Computed values

Formula; System; Theory; Remark; Force on the projectile [eV/Å]; Distance from the projectile to the nearest Si atom [Å]; Depth of the projectile (below the host's highest atom, negative above it) [Å]; Kinetic energy of the projectile [eV]
clean (100) surface of silicon with buckled dimers in a p(2×2) arrangement; one impact of a neutral 50 eV Ar atom, incident at 55° from the normal, on a line that passes 1.52 Å from Si 0.7 Å below the top and 1.34 Å from Si 1.4 Å below the top, slab at 0 K, at the moment of the greatest force on the projectile; r2SCAN molecular dynamics; one trajectory, not a mean; 59.8; 1.42; -0.09; 15.88